Within r²SCAN, As3Mn5 [No. 44] (remark: the magnetic order is undecided) is found to have a magnetic moment of 0.56 μB per atom. K2MgSe4Sn [No. 121] (face: (1 0 1)) was studied in r2SCAN+rVV10, where its surface energy of the most stable (101) termination equals 0.50 J m-2. Within r2SCAN+rVV10, CsTa5W10SnSb2 [C2/m] is found to have a computed E_gap of 0.00 eV. BBiO5Si [No. 144] was studied in HSE06, where its computed Eg (direct) equals 5.43 eV and its computed energy gap including spin-orbit interaction equals 4.34 eV. A (2-1-11) slab of Mg2Zn [No. 147] was studied in r²SCAN, where its surface energy σ equals 0.76 J m-2. Within PBEsol, LiBa4B3N6 [Im-3m] is found to have a bulk modulus K of 69 GPa. Within r²SCAN, MgO6TeTi [No. 150] is found to have a V/N of 10.7 A^3/atom. Within HSE06, Y4As2Te3 [P-3m1] is found to have a computed E_gap of 0.54 eV. A (0001) slab of B4MgNa2 [No. 166] was studied in r²SCAN, where its surface energy σ equals 0.46 J m-2. CsOTe2Zr2 [No. 123] was studied in r2SCAN+rVV10, where its ΔEf equals -1.78 eV atom⁻¹. NdAgCl4 [I41/a] was studied in r2SCAN+rVV10 (remark: 4f moments left out), where its magnetic moment equals 0.00 μB per atom. Within r²SCAN, AuN2Re [No. 194] is found to have a magnetic moment of 0.00 μB per atom. Ca8CsGa9O42Si6Ta2Te [No. 1] was studied in r2SCANh, where its density ρ equals 4.61 g/cm3 and its energy above the convex hull of competing phases equals 26 meV atom⁻¹. A (11-20) slab of Ca8Ga12O27 [No. 160] was studied in r²SCAN, where its surface energy σ equals 1.26 J m-2. The (02-21) surface of Ti6Ru7Al [R-3] was studied in r²SCAN, where its surface energy σ equals 3.01 J m-2. Within r2SCAN+rVV10, CsGe4Hf4Te4 [No. 65] is found to have a modulus of elasticity in shear of 28 GPa and an E-modulus of 69 GPa. La3GdW6O24 [P1] was studied in r²SCAN, where its ΔEf equals -2.86 eV atom⁻¹. Within r²SCAN, VTcC [Pca21] is found to have a magnetic moment of 0.00 μB per atom. Ba3RuO6 [P21/c] was studied in HSE06, where its computed Eg (direct) equals 1.36 eV and its computed energy gap including spin-orbit interaction equals 1.32 eV. Lu3O16TlV4 [No. 115] was studied in the study of doping limits (r2SCAN, against HSE06's band edges), where its p-type Fermi level limit above Ev equals 0.97 eV and its depth of the n-type pinning level below the bottom of the conduction band equals 0.40 eV. MgN8TaTi6 [No. 225] was studied in revTPSS, where its V/N equals 9.7 A^3/atom. KNiO [No. 69] was studied in r²SCAN (remark: the magnetic order is undecided), where its largest atomic magnetic moment equals 0.88 μ_B and its μ0M equals 0.20 T. Within a search for surface states (r2SCAN), O5SiW [No. 15] is found to have a computed intrusion of empty surface bands into the bulk gap of 0.00 eV, a computed in-gap extent of occupied surface states above the bulk VBM of 0.43 eV and a computed part of the energy gap Eg taken up by surface states of 0.43 eV. Al2GaN3 [No. 156] was studied in r²SCAN, where its bulk modulus K equals 206 GPa. Within r²SCAN, CuNi2 [No. 59] is found to have a V/N of 10.8 A^3/atom. Within PET-MAD, on structures that it relaxed and DFT didn't, a (100) slab of Pb3Rh8Sc6 [No. 123] (remark: on the Sc7Rh8Pb2 side of (100), O nearest to Sc, H to Rh) is found to have a H2O dissociation barrier from the adsorbed state, with energies and relaxed structures from a machine-learned interatomic potential of 0.15 eV and an ETS for H2O dissociation (relaxed and evaluated with an ML potential) of -0.84 eV. NaGaTe2 [I4/mcm] was studied in r2SCAN+rVV10, where its ΔEf equals -0.71 eV atom⁻¹. Nb2Si2AsP [Pmma] was studied in r²SCAN, where its ΔEf equals -0.67 eV atom⁻¹. Li2Ni23O24 [No. 10] was studied in r²SCAN, where its ΔEf equals -1.19 eV atom⁻¹. Mg2S4TeZn3 [No. 1] was studied in r²SCAN, where its ΔEf equals -1.13 eV atom⁻¹. Within r²SCAN, SScTa [No. 129] is found to have a density ρ of 7.83 g/cm3, an atomisation energy per atom of 6.27 eV atom⁻¹ and a Fermi-level density of states of 0.433 per eV per atom. Mg3IrW4O16 [P2/c] was studied in r2SCAN+U, where its V/N equals 10.9 A^3/atom.